Simulation summary

revPBE predicts that rock-salt GeC (Fm-3m) has a density of states within about 0.2 eV of the Fermi level of 0.412 states/eV per atom and a mean Fermi velocity of 6.869 10⁵ m/s.
DFT-PBEsol predicts that the (10-10) surface of gallium(III) nitride (GaN) (8.3 Å thick layer) has an ionization potential of 5.75 eV. As measured, GaN (P63mc) has an ionisation energy of 7.5 eV (p-type; sum of electron affinity and band gap).
DFT-r2SCAN gives a Sb-for-Te substitution in a sheet of indium monotelluride (InTe) (1 of 18 replaced) an electron affinity of 5.13 eV.
rSCAN gives a P-for-As substitution (5-fold site) in tantalum diarsenide (TaAs2) (No. 12) (12.5% P doping) a calculated gap between filled and empty levels of 0.000 eV.
DFT-r2SCAN predicts that Hf3MoW2C3N3 (No. 157) (remark: doubtful: it includes the strain energy of another functional's geometry) has an energy of formation of -0.73 eV per atom.
DFT-PBE predicts that a neutral Al antisite on the Ti site (site 1 of 2) in Ti2TaRuAl8 (No. 38) (periodic cell with 36 atoms) has a mean outward shift of the defect site's first shell of neighbours of -0.004 Å and a largest shift of a host atom of 0.064 Å.
MS2 gives a two-dimensional crystal of InSbSe3 (No. 160) (1L) (remark: doubtful: it includes the strain energy of another functional's geometry) a cleavage energy of 0.01 J/m².
DFT-PBEsol predicts that bcc Fe (Im-3m) has a density of states within about 0.2 eV of the Fermi level of 0.962 states/eV per atom, a mean Fermi velocity of 3.988 10⁵ m/s, a spin polarisation near the Fermi level of 46.99 % and a largest spin moment on one atom of 2.231 μB. As measured, it has an ordered moment of 2.22 μB (bcc, for Fe, polarised neutron diffraction).
DFT-r2SCAN gives Ta2NbCo8Al (No. 12) (remark: doubtful: it includes the strain energy of another functional's geometry) an energy of mixing from Ta3Co8Al and Nb3Co8Al in the C2/m structure of 0.543 meV/atom.
DFT (LDA) gives La2Zn6SnGe2 (No. 38) a density of states within about 0.4 eV of the Fermi level of 0.220 states/eV per atom.
DFT (LDA) predicts that neutral interstitial Ge in ordered Si2.5Ge0.5N4 (No. 6) (periodic cell with 28 atoms) has a calculated widest gap near the Fermi level of 2.468 eV and a calculated gap between filled and empty levels of 0.589 eV.
rev-vdW-DF2 predicts that a neutral H interstitial in Si3C (Imm2) (40-atom cell, Si-rich) (remark: doubtful: it includes the strain energy of another functional's geometry) has a defect formation energy of 0.73 eV.
DFT-PBEsol gives a (010) film of TaWMo (about 14 Å thick (on the ordered crystal's own axes), with Ru for the outermost Mo) a density of states within about 0.2 eV of the Fermi level of 0.654 states/eV per atom.
PBE0+D3(BJ) gives a Zr-for-vanadium substitution in trisodium vanadate (Na3VO4) (No. 121) (1 of 4 replaced) a calculated gap between filled and empty levels of 0.000 eV, a net spin moment of the cell of 1 μB and a largest spin moment on one atom of 0.241 μB.
PBEsol0 predicts that Nb substituting for Ta in Li5TaO5 (C2/m) (1 in 6) has a calculated widest gap near the Fermi level of 5.820 eV and a calculated gap between filled and empty levels of 5.820 eV.
DFT-PBE gives a (101)-cut slab of copper(II) oxide (CuO) (around 10 Å in thickness) a density of states within about 0.2 eV of the Fermi level of 0.620 states/eV per atom.